r²SCAN+rVV10 run on monoclinic RbSbS₃(011) surface (P2₁) finished: surface energy γ = 0.28 J/m2
r²SCAN+rVV10 run on orthorhombic TlHgCl₃(011) surface (Pnma) finished: surface energy γ = 0.28 J/m2
DFT (r2SCAN) run on NaInGe2O6 (C2/c), (11-1) surface finished: surface energy γ = 0.96 J/m2
DFT (r2SCAN) run on monoclinic Ni₂GaS₃(133̄) surface (Cc) finished: surface energy γ = 0.60 J/m2
DFT (r2SCAN) run on AgAlO2 (Pna21), (011) surface finished: surface energy γ = 1.26 J/m2
DFT (r2SCAN) run on Zr5Te (C2/m), (001) surface finished: surface energy γ = 0.94 J/m2
DFT (PBEsol) run on cubic Mo₃Zn₃N(111) surface (Fd3̄m) finished: surface energy γ = 2.09 J/m2
DFT (r2SCAN) run on rhombohedral Sc₆VO₁₂(0001) surface (R3̄) finished: surface energy γ = 0.81 J/m2
RPBE run on triclinic LiNi₄Cu₇(120) surface (P1̄), spin-paired calculation finished: surface energy γ = 1.27 J/m2
DFT (r2SCAN) run on Fe6Ga5 (C2/m), (31-1) surface finished: surface energy γ = 1.74 J/m2
DFT (r2SCAN) run on Li5MgPb3 (P63/mcm), (11-22) surface finished: surface energy γ = 0.52 J/m2
RPBE run on MoPt2-type WPt₂(001) surface finished: surface energy γ = 2.07 J/m2
DFT (r2SCAN) run on tetragonal ThFe₂Si₂(104) surface (I4/mmm) finished: surface energy γ = 1.62 J/m2
DFT (r2SCAN) run on monoclinic Ag₂GaTe₃(010) surface (Cc) (remark: perhaps lowered by a distortion) finished: surface energy γ = 0.27 J/m2
DFT (PBEsol) run on tetragonal Hf₄NiGa(332) surface (P4/mcc), spin-paired calculation finished: surface energy γ = 2.08 J/m2
DFT (r2SCAN) run on pyroxene SrMnGe₂O₆(111̄) surface finished: surface energy γ = 0.95 J/m2
DFT (r2SCAN) run on trigonal anhydrous potassium alum(112̄2) surface (P3̄m1) (remark: perhaps lowered by a distortion) finished: surface energy γ = 0.42 J/m2
DFT (r2SCAN) run on hexagonal Mn₅Ge₃(0001) surface (P6₃/mcm) finished: surface energy γ = 1.11 J/m2
DFT (r2SCAN) run on Fe3Al2Ge (P63/mmc), (20-23) surface finished: surface energy γ = 1.65 J/m2
DFT (r2SCAN) run on monoclinic Ba₈Au₅(201̄) surface (C2/m) finished: surface energy γ = 0.28 J/m2
DFT (r2SCAN) run on TiBe4 (I4/mmm), (114) surface finished: surface energy γ = 2.48 J/m2
DFT (r2SCAN) run on FeRh2Cd (P4/mmm), (102) surface finished: surface energy γ = 1.83 J/m2
DFT (r2SCAN) run on orthorhombic Ti₃W₂O₁₂(100) surface (Pbcn) finished: surface energy γ = 0.67 J/m2
DFT (r2SCAN) run on tetragonal MnCo₂Ga₄(111) surface (P4/mmm) finished: surface energy γ = 1.50 J/m2
DFT (r2SCAN) run on monoclinic Y₄Ni₃Zn(201̄) surface (Pm), spin-paired calculation finished: surface energy γ = 1.23 J/m2
DFT (r2SCAN) run on monoclinic Ba₇VO₂(O₂)₇(110) surface (Cm) (remark: perhaps lowered by a distortion) finished: surface energy γ = 0.28 J/m2
DFT (r2SCAN) run on SrBi2O6 (P-31m), (0001) surface (remark: perhaps lowered by a distortion) finished: surface energy γ = 1.48 J/m2
DFT (r2SCAN) run on rhombohedral LiAu₃Ga₃(011̄5) surface (R3m) finished: surface energy γ = 0.50 J/m2
DFT-LDA run on orthorhombic trinickel boride(121) surface (Pnma), spin-paired calculation finished: surface energy γ = 2.95 J/m2
DFT (r2SCAN) run on orthorhombic TaNiSi(112) surface (Pnma), spin-paired calculation finished: surface energy γ = 2.53 J/m2
DFT (r2SCAN) run on orthorhombic HfZnAl(001) surface (Cmmm) finished: surface energy γ = 1.82 J/m2
r²SCAN+rVV10 run on Sr2AuSb (Fm-3m), (331) surface finished: surface energy γ = 0.70 J/m2